Simulation summary

## eitelite Na<sub>2</sub>MgC<sub>2</sub>O<sub>6</sub>
DFT (PBEsol) results
heat of formation: -2.0 eV/atom